Calculated properties

compound  symmetry  case  theory  remark  result
Sn6Ge5Si  P3m1  -  optPBE-vdW  -  density of states within about 0.4 eV of the Fermi level 0.187 states/eV per atom
AuCu5Sn6  P-31m  -  PET-OMat-S (machine-learned potential)  -  shear modulus (Hill average) 29.69 GPa; Young's modulus (Hill average) 77.99 GPa; elastic constant C11 104.8 GPa; elastic constant C12 51.09 GPa; elastic constant C13 51.09 GPa; elastic constant C33 110.8 GPa
SrPtO3  R-3  (11-20) surface, 11.1 Å film  r²SCAN+D3(BJ)  -  electron affinity 3.81 eV
NiBa2Ge  R3m  -  r2SCAN  -  formation energy -0.40 eV/atom
ZnPt2IrSc4  R-3m  point defect Zr_Sc (8-fold site), 1/16 substitution  PBEsol  -  density of states within about 0.4 eV of the Fermi level 0.637 states/eV per atom
Ti5Ru6Al  Immm  neutral C interstitial, 24-atom cell  r²SCAN+SOC  -  density of states within about 0.4 eV of the Fermi level 0.342 states/eV per atom
Mg2V2O7  C2/m  (110) surface, 5.0 Å film  MS1  -  computed band gap 3.31 eV
Ga4SiO8  C2/m  (001) face, thickness t = 15.1 Å  r2SCAN  -  electron affinity 5.15 eV
RhMn3La2P4  P-4m2  point defect Vac_P[0] (next to 4 Mn), pure-element reservoirs, 30-atom supercell  PBEsol  doubtful: the cells may be in different spin or electronic states, so their differences needn't come from the stated change  formation energy 4.58 eV
Ba2MgAg7  P-4m2  neutral Mg-on-Ba antisite, 30-atom cell  SOGGA  -  density of states within about 0.4 eV of the Fermi level 0.399 states/eV per atom
Sr4CaTe5  I4/mmm  (110) surface, 6.6 Å film  PBEsol  -  surface energy 0.32 J/m2
MoTi4C4  I4/m  (001) face, thickness t = 6.5 Å  r²SCAN+SOC  -  work function 4.08 eV
ordered Ge0.125Si0.875  C2/m  point defect Sb_Ge, 1/6 substitution  r2SCAN  doubtful: the k-mesh, or the interpolation on it, may be too coarse  lattice constant a 6.697 Å; lattice constant b 3.876 Å; lattice constant c 25.48 Å
BiLiCs2Cl6  Fm-3m  point defect Pb_Bi, 1/4 substitution  HSE06  -  computed widest gap near the Fermi level 3.614 eV; computed gap between filled and empty levels 0.000 eV
Co3Si  P63/mmc  point defect Ag_Si, 1/6 substitution  AM05  -  spin polarisation near the Fermi level -57.06 %; net spin moment of the cell 20.54 μB; largest spin moment on one atom 1.247 μB
Al2InScN4  C2/m  (010) face, thickness t = 7.6 Å  PBEsol  -  computed band gap 0.00 eV